When Mg2Sb2S4BrCl (Cm, monoclinic) is calculated with SCAN, the formation energy is -1.1 eV/atom.

When AuRhSe2 (R-3m) is calculated with N12, the formation energy is -0.2 eV/atom.

When omeiite (OsAs2) (Pnnm, orthorhombic) is calculated with r²SCAN, the formation energy is -0.3 eV/atom.

We ran r²SCAN-L on PbGeP2 (I-42d) and found that its formation energy is 0.1 eV/atom.

We ran r²SCAN on Al3Pd2Y (P6/mmm, hexagonal) and found that its formation energy is -0.9 eV/atom.

When CaB2ZrO6 (R-3c) is calculated with SCAN+rVV10, the formation energy is -3.3 eV/atom.

When LaPt2Si (R-3m) is calculated with HSE (remark: doubtful: it includes the strain energy of another functional's geometry), the formation energy is -1.2 eV/atom.

When TiSc2N3 (I4/mmm, tetragonal) is calculated with vdW-DF-C09 (remark: doubtful: it includes the strain energy of another functional's geometry), the formation energy is -2.4 eV/atom.

When Sn3Cd (I4/mmm, tetragonal) is calculated with MACE-MPA-0 (machine-learned potential), the formation energy is 0.1 eV/atom.

When WSiO4 (I41md) is calculated with GGA-PBEsol, the formation energy is -2.2 eV/atom.

We ran GGA-PBEsol on Mn2DySi2 (I4/mmm, tetragonal) and found that its formation energy is -0.6 eV/atom.

We ran r²SCAN+rVV10 on Hg3Zn3Se5Te (P3m1) and found that its formation energy is -0.4 eV/atom.

We ran GGA-PBEsol on Ga2In3P4As (Imm2, orthorhombic) and found that its formation energy is -0.3 eV/atom.

We ran HSE on Sn2FeMn (Fm-3m, cubic) and found that its formation energy is 0.2 eV/atom.

When AuCaO2 (C2/m, monoclinic) is calculated with r²SCAN, the formation energy is -1.7 eV/atom.

We ran r²SCAN on HfCaN2 (I4_1/amd, tetragonal) and found that its formation energy is -1.7 eV/atom.

We ran MS0 on CdSrMgMoO6 (F-43m) and found that its formation energy is -2.2 eV/atom.

We ran PET-MAD-S 1.6+D3(BJ) (machine-learned potential) on Cd2RbCsP2 (P4mm, tetragonal) and found that its formation energy is -0.5 eV/atom.

When Rb2SbF5 (Cmcm, orthorhombic) is calculated with DFT-LDA (remark: doubtful: it includes the strain energy of another functional's geometry), the formation energy is -2.8 eV/atom.

When Cd2Mg2SeTe3 (Fmm2, orthorhombic) is calculated with DFT-LDA (remark: doubtful: it includes the strain energy of another functional's geometry), the formation energy is -0.7 eV/atom.

We ran r²SCAN on Zn3CuBa (I4mm, tetragonal) and found that its formation energy is -0.1 eV/atom.

We ran HSE on V3WSi2C2 (P3m1) (remark: doubtful: it includes the strain energy of another functional's geometry) and found that its formation energy is -0.5 eV/atom.

We ran SevenNet-0 (machine-learned potential) on Ga2MgO4 (Cmcm, orthorhombic) and found that its formation energy is -2.1 eV/atom.

When AlMg3N3 (P4/mmm, tetragonal) is calculated with HSE, the formation energy is -0.5 eV/atom.

When In6PSb5 (C222, orthorhombic) is calculated with PET-MAD-S 1.6 (machine-learned potential), the formation energy is -0.2 eV/atom.

We ran r²SCAN+rVV10 on ZnMnSr2O2S2 (Cm, monoclinic) (remark: doubtful: it includes the strain energy of another functional's geometry) and found that its formation energy is -2.2 eV/atom.

We ran r²SCAN on Ga2Al3As3Sb2 (Imm2) and found that its formation energy is -0.4 eV/atom.

When Au5Pd (Cmmm, orthorhombic) is calculated with GGA-PBEsol, the formation energy is -0.1 eV/atom.

When InGa3P2As2 (R3m) is calculated with PET-OMat-S (machine-learned potential), the formation energy is -0.3 eV/atom.

We ran r²SCAN on MgRb2I3Cl (Immm, orthorhombic) and found that its formation energy is -1.8 eV/atom.

When RbBrF2 (P6_3/mmc, hexagonal) is calculated with AM05, the formation energy is -1.9 eV/atom.

We ran r²SCAN on AlAgZr2 (P4/mmm, tetragonal) and found that its formation energy is -0.3 eV/atom.